Compound	Space group	Theory	Result
Rb2LiAlSb2	Ibam, no. 72	r2SCAN+rVV10	EFG tensor eigenvalue Vzz for Rb -1.40 ×10²¹ V/m²; EFG asymmetry parameter η at the Rb site 0.12; absolute value of the nuclear quadrupole coupling constant of rubidium 4.51 MHz; maximum rubidium nuclear quadrupole resonance (NQR) frequency 2.26 MHz; EFG tensor eigenvalue Vzz for Li 0.085 ×10²¹ V/m²; EFG asymmetry parameter η at the Li site 0.49
La4BiNS2	Cmcm, no. 63	r2SCAN+rVV10	EFG tensor eigenvalue Vzz for Bi 39.0 ×10²¹ V/m²; EFG asymmetry parameter η at the Bi site 0.17; absolute value of the nuclear quadrupole coupling constant of bismuth 398 MHz; maximum bismuth nuclear quadrupole resonance (NQR) frequency 66.1 MHz; EFG tensor eigenvalue Vzz for N 0.84 ×10²¹ V/m²; EFG asymmetry parameter η at the N site 0.34
Rb2WCl2F4	C2/m, no. 12	r2SCAN+U	EFG tensor eigenvalue Vzz for Rb 2.94 ×10²¹ V/m²; EFG asymmetry parameter η at the Rb site 0.99; absolute value of the nuclear quadrupole coupling constant of rubidium 9.51 MHz; maximum rubidium nuclear quadrupole resonance (NQR) frequency 5.47 MHz; EFG tensor eigenvalue Vzz for W 9.47 ×10²¹ V/m²; EFG asymmetry parameter η at the W site 0.39
Ag5SiTe6	C2/m, no. 12	r2SCAN+rVV10	EFG tensor eigenvalue Vzz for Si 0.42 ×10²¹ V/m²; EFG asymmetry parameter η at the Si site 0.01